crystal	system	method	remark	log10 of the reaction rate per free site (s⁻¹) from the gas phase at 1 Torr and 400 °C	log10 of the reaction rate per free site (s⁻¹) from the gas phase at 1 Torr and 600 °C	log10 of the reaction rate per free site (s⁻¹) from the gas phase at 1 Torr and 800 °C	log10 of the reaction rate per free site (s⁻¹) from the gas phase at 1 Torr and 1000 °C
H-terminated Si(001)-(2×1)	reaction Ga(CH3)3(g) + H* → Ga(CH3)2* + CH4(g) (exchange with a surface group; the two bonds swap partners) at a surface Si atom, 2.36 nm² cell	transition-state theory on RPBE//r²SCAN+rVV10	not checked against measurements	-10.4	-7.7	-6.0	-4.8